Q: What does DFT (r2SCAN) give for SrYCuSe2S [Cmcm]?
A: The energy spacing of the two uppermost valence bands is 0.00 eV.

Task: estimate the DFT (r2SCAN) result for Zr8CO3 [C2/m].
Answer: 4d-projected local density of states at the Fermi level per eV per zirconium atom 0.73, 2p-projected local density of states at the Fermi level per eV per carbon atom 0.23 and 2p-projected local density of states at the Fermi level per eV per oxygen atom 0.071

Task: estimate the DFT (r2SCAN) result for Hf3TiAs2P2 [P3m1].
Answer: worst-axis resistivity scaling figure of merit ρ0 × λ 50.3 ×10⁻¹⁶ Ω m²

Task: estimate the r2SCAN+rVV10 result for NaTlZrCl6 [P-31c].
Answer: mean net atomic charge of Na from Bader analysis 0.88 e, mean net atomic charge of Tl from Bader analysis 0.80 e, mean net atomic charge of Zr from Bader analysis 2.46 e and mean net atomic charge of Cl from Bader analysis -0.69 e

Q: What does DFT (r2SCAN) give for HfTa3C4 [Pm-3m]?
A: The unscreened plasma frequency is 7.35 eV, the rms electron group velocity at EF is 9.28 ×10⁵ m/s and the figure of merit ρ0λ is 8.51 ×10⁻¹⁶ Ω m².

Q: What does hybrid DFT (HSE06) give for Cs2MgSn [Cmcm]?
A: The calculated minimum direct energy gap is 0.69 eV, the calculated fundamental gap including spin–orbit effects is 0.70 eV and the calculated minimum vertical band gap in the presence of SOC is 0.70 eV.

Q: What does DFT (r2SCAN) give for YTaPd2Sn2 [Pmn21]?
A: The me* (DOS) is 1.3 m0, the effective DOS Nc (T = 300 K) is 3.9e+19 cm^-3, the energy separation between the two lowest conduction bands is 0.00 eV, the effective hole mass is 0.77 m0, the hole DOS effective mass is 1.1 m0 and the effective valence band density of states (300 K) is 3.1e+19 cm^-3.

Q: What does DFT (r2SCAN) give for HfRhAuZn [I-4m2]?
A: The absorptive part of the interband relative permittivity at 3 eV is 17 and the absorptive part of the interband relative permittivity at 5 eV is 12.

Task: estimate the DFT (r2SCAN) result for Hf3C2O [C2/m].
Answer: reflectance at a wavelength of 450 nm 25 %, reflectance at a wavelength of 550 nm 46 %, reflectance at a wavelength of 633 nm 58 % and reflectance at a wavelength of 650 nm 60 %

Task: estimate the r2SCAN + spin-orbit coupling result for C15H7NO3 [P21].
Answer: spin-splitting energy ΔE (VB) 3 meV and conduction-band spin splitting Δc 0.00 meV

Task: estimate the DFT (r2SCAN) result for BaYCu10 [Pmmm].
Answer: volume 15.6 Å³/atom

Task: estimate the hybrid DFT (HSE06) result for C7H10O5 [P21].
Answer: calculated electronic band gap 5.96 eV